Relaxed structures from a DFT study of the reaction Si3H8* → SiH3SiH2SiH2* + H* on Si-terminated TaSi2(10-12) precovered with 6.5 I per nm²

They can include metastable forms and reference structures, such as a clean host or a free molecule. Learned potentials proposed many of the starting structures, and made any amorphous part.

A slab (I10Si60Ta27), relaxed in rev-vdW-DF2 with the first 45 atoms held:
97
Lattice="14.3049 0 0 -4.6427 10.6756 0 0 0 27.5" pbc="T T F"
Si 10.787 1.638 6
Si 6.519 2.264 6.038
Si -0.298 5.197 6
Si 9.74 5.822 6.038
Si 2.923 8.755 6
Si -1.344 9.381 6.038
Si 13.721 0.529 6.488
Si 2.636 4.087 6.488
Si 5.857 7.646 6.488
Ta 8.317 0.564 6.88
Si 4.068 1.101 6.86
Ta 11.538 4.123 6.88
Si 7.289 4.66 6.86
Ta 0.454 7.681 6.88
Si 10.509 8.218 6.86
Ta 0.257 3.004 7.31
Ta 3.478 6.563 7.31
Ta 6.698 10.121 7.31
Ta 1.67 0.107 7.74
Ta 4.891 3.665 7.74
Ta 8.112 7.224 7.74
Si 9.069 3.049 7.759
Si -2.015 6.607 7.759
Si 1.205 10.166 7.759
Si 12.182 1.921 8.132
Si 1.098 5.48 8.132
Si 4.319 9.038 8.132
Si 6.761 2.045 8.581
Si 2.493 2.671 8.62
Si 9.981 5.604 8.581
Si 5.714 6.229 8.62
Si -1.103 9.162 8.581
Si 8.935 9.788 8.62
Si 9.695 0.936 9.069
Si -1.389 4.494 9.069
Si 1.831 8.053 9.069
Si 0.042 1.508 9.442
Si 3.263 5.067 9.442
Si 6.483 8.625 9.442
Ta 4.291 0.971 9.461
Ta 7.512 4.53 9.461
Ta 10.733 8.088 9.461
Ta 10.536 3.411 9.891
Ta -0.548 6.97 9.891
Ta 2.672 10.528 9.891
Ta 11.948 0.529 10.278
Si 5.044 3.442 10.322
Ta 0.872 4.077 10.282
Si 8.285 7.01 10.325
Ta 4.091 7.641 10.274
Si -2.802 10.573 10.312
Si 8.173 2.317 10.693
Si 11.4 5.873 10.691
Si 0.321 9.431 10.693
Si 12.782 3.075 11.137
Si 1.694 6.626 11.138
Si 4.907 10.208 11.141
Si 5.873 5.991 11.231
Si 9.054 9.529 11.195
Si 2.652 2.461 11.32
Si 5.669 1.339 11.74
Si -2.17 8.438 11.743
Si 8.887 4.896 11.767
Ta 0.25 1.39 11.992
Ta 3.486 4.968 11.991
Ta 6.675 8.537 11.979
Si 10.418 1.861 12.185
Si -0.674 5.428 12.16
Si 2.54 8.993 12.2
Ta 3.303 0.21 12.421
Ta 6.514 3.789 12.408
Ta 9.759 7.342 12.467
Ta 7.937 0.83 12.814
Ta 11.172 4.375 12.803
Ta 0.099 7.923 12.815
Si 12.22 0.36 12.918
Si 1.145 3.958 12.932
Si 4.373 7.514 12.888
Si 7.389 6.367 13.111
Si -3.725 9.821 13.084
Si 4.154 2.745 13.309
Si 8.838 3.122 13.502
Si -2.239 6.667 13.524
Si 0.934 10.265 13.529
Si -1.113 2.95 13.734
Si 2.178 6.606 13.735
Si 5.31 10.072 13.74
I 2.198 0.024 15.117
I 6.382 5.119 15.063
I 9.26 7.874 15.27
I 6.846 0.533 15.526
I 10.134 3.987 15.523
I -0.857 7.333 15.547
I 3.668 3.046 15.831
I -0.659 2.56 16.205
I 2.79 6.806 16.215
I 5.842 9.774 16.201
